With HSE06, we obtain for monoclinic Bi2Te4O11 (space group P21/c, No. 14) a static dielectric constant ε0 of 25.